Simulation summary

## CH3CH2CH2CH2* → CH3CH2CH2CH* + H* on Si-terminated HfSi(210) (b < c < a)
rev-vdW-DF2 results
carbon-hydrogen distance in the activated complex (bond being broken): 1.61 Å
TS imaginary mode frequency with a frozen slab (absolute value): 848 cm⁻¹
net charge on the adsorbate at the saddle point (Bader partitioning): -1.22 e
ΔZPE‡ (forward): -0.16 eV

## O2 on the hydroxylated MgO(111) surface (bridging OH, 13.1 per nm²), molecular adsorption, coverage 1.09 nm⁻²
rev-vdW-DF2//r²SCAN+rVV10 results
remark: not checked against measurements; the gap nearly closes, so it's sensitive to the cell and method
adsorption energy, negative when adsorption is favourable: -0.15 eV

## α-cristobalite SiO2(101) with 4.9 single silanols per nm², C atom (in C4H10AlO3; bonded to 2 H, C and Al; one of 2 alike) of the adsorbed product of the step O-AlEt2* + O3 → O-AlEt(CH2CH2-OOOH)* (earlier: AlEt3 monomer binds at O-H and loses Et as C2H6), coverage 0.61 per nm²
HSE06 ΔSCF on r²SCAN+rVV10 geometries results
remark: not checked against measurements; the product may have lower forms
ΔBE(C 1s) vs. C bonded to 2 H, C and Al in AlEt3(g): -0.21 eV

## diamond cubic Si (space group Fd-3m), native silicon interstitial (Si_i), total spin moment of 1 μB in the +1 charge state and 0 μB in the 0 charge state, with a metastable structure in the +1 charge state
DFT-HSE06 results
remark: one charge is never the lowest (negative U); one vibration describes it poorly; such values missed their lab check
Huang–Rhys factor S for relaxation in charge state +1 from the geometry of charge state 0: 25
energy of the effective phonon mode at charge +1, 1D configuration coordinate for the +1/0 transition: 12 meV
Huang–Rhys factor S for relaxation in charge state 0 from the geometry of charge state +1: 27
energy of the effective phonon mode at charge 0, 1D configuration coordinate for the +1/0 transition: 17 meV
spectral width of the emission at T = 0 K (e⁻ capture, initial q = +1): 0.14 eV

## InGaZnO4 (space group P2/m), N on O's site next to a vacancy of Zn, with its cations ordered, on the O site with 2 Ga + 2 Zn neighbours at a mean 2.03 Å, net spin 0 μB at charge -1 and 1 μB at charge -2, in a metastable form at charge -1
DFT-HSE06 results
remark: one charge is never the lowest (negative U); a lower electronic state was found; such values missed their lab check
spectral width of the emission at T = 0 K (e⁻ capture, initial q = -1): 0.46 eV

## MeCpH adsorbed on Rh(100), MeCpH: 1-methylcyclopentadiene
rev-vdW-DF2 results
remark: this method missed its lab check
surface binding energy of the adsorbate, Eb (negative if bound): -2.65 eV
E_f (vs. CH4(g), H2(g)): 3.82 eV

## HfO2 (amorphous, 6.7 surface F per nm²), O atom (bonded to H and C, and to Hf of the surface; donating an H bond to O) of intact adsorbed acetylacetone (enol), areal coverage of 0.84 per square nanometer
HSE06 ΔSCF on r²SCAN+rVV10 geometries results
remark: not checked against measurements; one small patch, and a learned potential made the glass; the surface is metastable, as it has a lower form
core-electron binding-energy shift of O 1s relative to O bonded to H and C in Hacac vapour: 1.27 eV

## bare Al(111), band of the rock of CH3 bonded to N (mixed with the motion of the slab's own bonds; Al-N stretch of N bonded to Al and two C; the 4th highest in wavenumber of 4 such; one mode per cell) at the reacting site after the step SiMe3(NMe2) → SiMe3* + NMe2*, 1.1 nm² cell
DFT-PBEsol results
remark: not checked against measurements; the product may have lower forms
integrated IR absorption intensity per cell, polarised along the surface normal: 0.5 km/mol

## interstitial-type H defect near the interface of an orthorhombic HfO2(100) layer on non-crystalline SiO2, 4.0 Å into the orthorhombic HfO2 from interface 2, bonded to 1 O at charge +1, bonded to 3 Hf at charge -2, Fermi level at the VBM of orthorhombic HfO2, against H2 molecules
DFT-HSE06 results
remark: one site in one model; its depth differs with its charge; not checked against measurements
ΔEf, charge state -2: 11.02 eV

## amorphous 1:4:1 indium-gallium-zinc oxide, O atom (of a hydroxyl; neighbours Zn at 1.99 Å (which has 4 O), Ga at 2.04 Å (5 O), Zn at 2.17 Å (4 O); H at 0.983 Å; 0.98 Å from the defect) at an O vacancy holding two H (charge +2; as one H on metal and a hydroxyl; the missing O was bonded to 1 In, 1 Ga and 1 Zn; nearest metals Ga at 2.1 Å, Zn at 2.2 Å, In at 2.7 Å, Ga at 2.8 Å and Zn at 3.1 Å)
DFT-r2SCAN results
remark: not checked against measurements; a learned potential made the glass; without the cell's charged background, about 0.2 eV higher per unit of positive charge; with the core hole its sign may differ
initial-state O 1s core-level binding energy shift relative to the O average in the defect-free film: 1.33 eV
initial-state O 1s core-level binding energy shift relative to the same atom in the defect-free structure: 1.70 eV

## cyclo[CH2CH2CH2CH2CH]* + * → cyclo[CH2CH2CH2CHCH]* + H* over Pt(111)
harmonic transition-state theory on RPBE//rev-vdW-DF2 results
log10 of the forward rate coefficient in s⁻¹ at 200 °C: 7.2
log10 of the forward rate coefficient in s⁻¹ at 300 °C: 8.2
log10 of the forward rate coefficient in s⁻¹ at 400 °C: 8.9
log₁₀(k_−1/s⁻¹), reverse step, per site with θ = 1 for each reacting adsorbate, T = 300 °C: 5.5

## AlN(0001), with OH on three in four of the top Al atoms and H2O on the rest, etch step *Al + *OH + HCl(g) + H2O(g) → *Al-Cl + H2O(g) + H2O(g) (HCl turning OH into H2O, with H2O as the proton's relay), 1.00 nm² cell
r²SCAN+rVV10 results
remark: one edge is a state of the slab's back; the polar slab has an unscreened field; the surface is metastable, as it has a lower form
theoretical electronic gap of the starting thin slab model, counting surface states: 3.47 eV

## amorphous In-Ga oxide (In:Ga = 1:5), O atom (bonded to 2 In and 1 Ga; 2.92 Å from the defect) at an O vacancy holding one H (charge +1; as H on metal; the missing O was bonded to 1 In and 2 Ga; nearest metals Ga at 1.7 Å, Ga at 1.8 Å, In at 2.6 Å, Ga at 3.3 Å and In at 3.7 Å)
DFT-r2SCAN results
remark: such values missed their lab check; a learned potential made the glass
¹⁷O quadrupole coupling C_Q (eQV_zz/h): 4.82 MHz
EFG asymmetry parameter η: 0.58

## As at the bcc Mo Σ19 (116)[1-10] symmetric tilt boundary, solute coverage of one atom per 0.61 nm²
DFT-PBEsol results
remark: the same calculation in r2SCAN missed its lab check
lowest segregation energy, referenced to a substitutional site in bulk Mo (negative values favour segregation): -1.72 eV

## CuAu-I ordered InGaAs2 (space group P-4m2), Pd on Ga's site, net spin 1 μB at charge 0 and 0 μB at charge -1
DD-r²SCAN results
remark: such values missed their lab check
vertical photoluminescence energy for electron capture at charge 0: 0.10 eV
vertical photoionization energy for electron emission from charge state -1: 0.35 eV
Eem^vert (h⁺ capture, initial q = -1): 0.30 eV
vertical absorption energy for exciting a valence band electron to the defect at charge 0: 0.55 eV

## cubic NW (space group Pm-3m), carbon trapped by the nitrogen vacancy
PBEsol on rescaled r²SCAN geometries results
remark: not checked against measurements
log₁₀(N_vac/N_host) for a trapped C fraction of 0.5 at T = 100 °C: -14.7
log₁₀(N_vac/N_host) for a trapped C fraction of 0.5 at T = 400 °C: -8.5
log₁₀(N_vac/N_host) for a trapped C fraction of 0.5 at T = 800 °C: -5.6